Calculated properties

Q: What does r2SCAN+rVV10 give for alpha-cristobalite SiO2 in P41212?
A: The change of the mean refractive index with pressure is 25.02 10⁻³ per GPa, the largest stress-optic coefficient is 4.9 per TPa, the largest acousto-optic figure of merit for longitudinal sound is 4.95 10⁻¹⁵ s³/kg and the largest Brillouin figure n⁷p²/ρv is 143.9 10⁻⁹ m² s/kg.

Task: estimate the r2SCAN result for CsNbO3 in C2/m, #12.
Answer: energy of formation -2.70 eV/atom

Task: estimate the r2SCAN result for cubic antiperovskite Ca3SbN.
Answer: static permittivity 23.1

Task: estimate the r2SCAN result for NbV2 in P6_3/mmc, #194.
Answer: net moment 0.00 μB/atom

Task: estimate the r2SCAN result for La4RuPb12 in Im-3m, #229 (spin polarisation off).
Answer: volume 29.4 Å³/atom

Q: What does optB86b-vdW give for RbLiSnO2 in C2/m, #12?
A: The energy of formation is -1.66 eV/atom.

Task: estimate the r2SCAN result for Sc2Hf3Si3 in P6_3/mcm, #193.
Answer: energy of formation -0.78 eV/atom

Q: What does r2SCAN, for the best-conducting or the mean polarisation give for Ti2NbSb in P4_2/mmc, #131?
A: The energy of the lowest plasmon for the best-conducting or the mean polarisation is 19.30 eV.

Task: estimate the r2SCAN result for KIO2F2 in P-42_1m, #113.
Answer: calculated band gap 4.84 eV

Q: What does HSE06 give for KLiSiF6 in F-43m?
A: The calculated band gap is 10.44 eV.

Q: What does a calculation of effective masses (r2SCAN on HSE06's structure, without spin-orbit coupling) give for Ba2PbWO6 in R-3, #148?
A: The hole mass in the lightest direction is 0.45 mₑ, the hole mass in the heaviest direction is 0.63 mₑ, the holes' distance to the next band at their edge is 1.57 eV, the electrons' least distance to the next band, among the states near their edge is 0.34 eV, the holes' least distance to the next band, among the states near their edge is 1.16 eV and the distance from the electrons' edge to the other spin's is 0.00 eV.

Task: estimate the PBEsol result for Ti2SbTe in P-6m2, #187.
Answer: density 6.80 g/cm³ and states at Fermi level 0.97 per eV per atom